Simulation summary

crystal, symmetry, system, functional, remark, result, expt.
Al8PAs5Sb2, Pm, "neutral Al vacancy (site 7 of 8), 64-atom cell", HSE06 hybrid DFT, -, computed maximum gap around the Fermi energy 0.837 eV; maximum site-projected spin moment 0.359 μ_B, -
cadmium manganese bromide CdMn2Br6, -, "S(Br) center in a sheet, on 1 of 24 sublattice sites", DFT-LDA, -, computed maximum gap around the Fermi energy 1.280 eV; computed E_gap (HOMO-LUMO) 0.038 eV, -
Zn7S3Te4, "Imm2, orthorhombic", "V(S)^{0} center (site 2 of 2), supercell size: 28 atoms", HSE06 hybrid DFT, -, computed maximum gap around the Fermi energy 1.660 eV; computed E_gap (HOMO-LUMO) 1.660 eV, -
ordered Ga0.5Al0.5As, "P1, triclinic", -, DFT-LDA, -, computed maximum gap around the Fermi energy 0.756 eV; computed E_gap (HOMO-LUMO) 0.756 eV, -
CsNiC2N2Cl, I4/mmm, "Cu substituting for Ni (next to 4 C), 1 in 4", HSE06 hybrid DFT, doubtful, computed maximum gap around the Fermi energy 2.362 eV; computed E_gap (HOMO-LUMO) 2.362 eV; net spin magnetization integrated over the cell 5 μ_B, -
magnesium cadmium mercury sulfide MgCdHgS3, "P3m1, trigonal", "In(Cd) center (site 1 of 2), on 1 of 8 sublattice sites", HSE06 hybrid DFT, -, computed maximum gap around the Fermi energy 1.013 eV; computed E_gap (HOMO-LUMO) 0.000 eV, -
SiC, P3m1, "Ir substituting for Si (site 5 of 5), 1 in 20", HSE06 hybrid DFT, doubtful, computed maximum gap around the Fermi energy 0.911 eV; net spin magnetization integrated over the cell 1 μ_B; maximum site-projected spin moment 0.504 μ_B, "undoped SiC (6H, P63mc): band gap 3.03 eV (0 K, indirect)"
nickel mercury fluoride NiHgF6, "R-3, rhombohedral", "Li(i)^{0} center, supercell size: 32 atoms", DD-r2SCANH, -, computed maximum gap around the Fermi energy 1.715 eV; computed E_gap (HOMO-LUMO) 0.527 eV; net spin magnetization integrated over the cell 1 μ_B; maximum site-projected spin moment 0.512 μ_B, -
BaH2O7Cl2, "C2/c, monoclinic", "Se(Cl) center, on 1 of 4 sublattice sites", HSE06 hybrid DFT, -, computed maximum gap around the Fermi energy 4.710 eV; computed E_gap (HOMO-LUMO) 2.228 eV; net spin magnetization integrated over the cell 1 μ_B; maximum site-projected spin moment 0.209 μ_B, -
CaLa2RuO6, P21/c, "neutral Ca-on-Ru antisite, 40-atom cell", HSE06 hybrid DFT, doubtful, computed maximum gap around the Fermi energy 1.366 eV, -
Sn3GeSi8, "P3m1, trigonal", -, HSE06 hybrid DFT, -, computed maximum gap around the Fermi energy 0.482 eV; computed E_gap (HOMO-LUMO) 0.482 eV, -
Al5AsSb4, I-4, "neutral Al vacancy (next to 4 Sb), 40-atom cell", HSE06 hybrid DFT, doubtful, computed maximum gap around the Fermi energy 1.008 eV; net spin magnetization integrated over the cell 3 μ_B; maximum site-projected spin moment 0.331 μ_B, -